First-principles data

Task: estimate the r²SCAN+U and HSE06 result for Gd5Mo2O12 (P1).
Answer: largest longitudinal e 0.29 C/m², largest longitudinal d 2.2 pC/N, largest shear d 4.2 pC/N, size of hydrostatic d 1.3 pC/N, largest longitudinal g 13.7 mV m/N and largest thickness coupling k2 0.3 %

Q: What does r2SCAN meta-GGA give for NaTm(SO4)2 (P21/m, no. 11) (300 K)?
A: The frequency below which heat is carried (50%) is 49 cm-1 and the frequency below which heat is carried (90%) is 225 cm-1.